DFT results

## tin titanium tantalum oxide Sn2TiTaO6 (Pmm2)
optB88-vdW results
computed band gap: 0.00 eV

## MnCl2 (C2/m), +2% uniaxial strain along [100], other dimensions held
rev-vdW-DF2 results
computed band gap: 1.70 eV